At the r2SCAN meta-GGA level, BaNb2V2O11(0001) surface (#166) (terminated by half a layer of Ba over O) shows an outer atoms move out from slab middle (Ba) of -0.31 Å.
According to r2SCAN+U, Sr2MnWO6(001) surface (#14) (terminated by half a layer of Sr over O) has an outer atoms move out from slab middle (Sr) of -0.42 Å.
At the r2SCAN meta-GGA level, the (100) surface of BaPtGe3 (I4mm) (ending in BaPtGe3 over BaPtGe3) shows an outer atoms move out from slab middle (Ba) of 0.10 Å and an outer atoms move out from slab middle (Pt) of -0.28 Å.
According to r2SCAN meta-GGA, Nb5Si3B(10-11) surface (#193) (terminated by half a layer of Nb2B over NbSi) has an outer atoms move out from slab middle (Nb) of -0.29 Å and an outer atoms move out from slab middle (B) of 0.04 Å.
At the r2SCAN meta-GGA level, CuAuAl4(101) surface (#123) (terminated by Al over Al and CuAu) shows an outer atoms move out from slab middle (Al) of -0.15 Å.
According to r2SCAN+rVV10, ZrTe3(101) surface (#11) (terminated by Te over Te and Te) has an outer atoms move out from slab middle (Te) of 0.02 Å.
According to r2SCAN meta-GGA, the (10-11) surface of AlB2-type HfB2 (P6/mmm) (ending in B over Hf) has an outer atoms move out from slab middle (B) of -0.11 Å.
At the r2SCAN meta-GGA level, the (11-20) surface of Ba4PtO6 (R-3c) (ending in 2 Ba over 2 O) shows an outer atoms move out from slab middle (Ba) of -0.15 Å.
According to r2SCAN meta-GGA, ZnCN2(310) surface (#122) (terminated by Zn over N, half a layer of C2N4, C, Zn, N and Zn) has an outer atoms move out from slab middle (Zn) of -1.09 Å.
According to r2SCAN meta-GGA, the (111) surface of diamond-cubic Ge (Fd-3m) (ending in Ge over Ge) has an outer atoms move out from slab middle (Ge) of -0.03 Å.
At the r2SCAN meta-GGA level, CuSbSe(100) surface (#62) (terminated by CuSe over Sb) shows an outer atoms move out from slab middle (Se) of 0.05 Å and an outer atoms move out from slab middle (Cu) of -0.49 Å.
According to r2SCAN meta-GGA, TiV3O8(010) surface (#8) (terminated by TiV3O8 over TiV3O8) has an outer atoms move out from slab middle (Ti) of -0.06 Å.
At the r2SCAN meta-GGA level, SiO2(001) surface (#2) (terminated by O over Si) shows an outer atoms move out from slab middle (O) of 0.08 Å.
At the r2SCAN meta-GGA level, Fe5O8(100) surface (#12) (terminated by Fe over 2 O) shows an outer atoms move out from slab middle (Fe) of -0.45 Å.
At the r2SCAN+rVV10 level, BaSb2(100) surface (#11) (terminated by Ba over Sb) shows an outer atoms move out from slab middle (Ba) of -0.31 Å.
At the r2SCAN meta-GGA level, ordered Ba0.25Sr0.75TiO3(100) surface (#107) (terminated by half a layer of Ti4O8 over BaSr3O4) shows an outer atoms move out from slab middle (Ti) of -0.10 Å.
According to r2SCAN+rVV10, Ba5SiO4Br6(001) surface (#15) (terminated by half a layer of Br over Ba) has an outer atoms move out from slab middle (Br) of 0.04 Å.
At the r2SCAN+rVV10 level, Cs2Mn3Te4(011) surface (#72) (terminated by Mn over Te) shows an outer atoms move out from slab middle (Mn) of -2.13 Å.
At the r2SCAN meta-GGA level, YCoIn5(112) surface (#123) (terminated by 2 In over YCoIn) shows an outer atoms move out from slab middle (In) of 0.15 Å.
At the r2SCAN+rVV10 level, 2H-MoSe2(0001) surface (terminated by Se over Mo) shows an outer atoms move out from slab middle (Se) of 0.01 Å.
According to r2SCAN meta-GGA, TiAuGa2(001) surface (#123) (terminated by half a layer of Ga over TiAu) has an outer atoms move out from slab middle (Ga) of -0.24 Å.
At the r2SCAN meta-GGA level, MoZn7(100) surface (#225) (terminated by half a layer of Zn over MoZn3) shows an outer atoms move out from slab middle (Zn) of -0.33 Å.
At the r2SCAN meta-GGA level, Ti6Ga2O(110) surface (#225) (terminated by 2 Ti over Ti2Ga2O) shows an outer atoms move out from slab middle (Ti) of -0.17 Å.
At the r2SCAN meta-GGA level, NdRh2Ge2(101) surface (#139) (terminated by half a layer of Nd over Rh) shows an outer atoms move out from slab middle (Nd) of -0.25 Å.
At the r2SCAN+rVV10 level, the (001) surface of BaCu2Te2 (Pnma) (ending in Ba over Te) shows an outer atoms move out from slab middle (Ba) of -0.23 Å.
At the r2SCAN meta-GGA level, the (20-1) surface of Ba2Ta6O15(TeO3)2 (C2/m) (ending in half a plane of O over 3 O) shows an outer atoms move out from slab middle (O) of -0.22 Å.
At the r2SCAN meta-GGA level, TaIrSi(001) surface (#62) (terminated by Ta over Si) shows an outer atoms move out from slab middle (Ta) of -0.18 Å.
At the r2SCAN meta-GGA level, Ti2Mo2Ru(110) surface (#139) (terminated by Ti2Mo2Ru over Ti2Mo2Ru) shows an outer atoms move out from slab middle (Ru) of -0.16 Å, an outer atoms move out from slab middle (Mo) of -0.04 Å and an outer atoms move out from slab middle (Ti) of -0.07 Å.
At the r2SCAN+rVV10 level, C16H14CaN2O4(11-1) surface (#15) (terminated by O (out of COH2) over H, half a layer of H, CH2 (out of COH2) and C3OH) shows an outer atoms move out from slab middle (O) of -1.17 Å.
At the r2SCAN meta-GGA level, the (100) surface of Bi2SiO5 (Cmc21) (ending in half a plane of O over Bi) shows an outer atoms move out from slab middle (O) of -0.46 Å.
At the r2SCAN meta-GGA level, LaMgPt(10-10) surface (#189) (terminated by La over Pt) shows an outer atoms move out from slab middle (La) of -0.13 Å.
At the r2SCAN meta-GGA level, YMn4Al8(110) surface (#139) (terminated by half a layer of Mn over 2 Al) shows an outer atoms move out from slab middle (Mn) of 0.11 Å.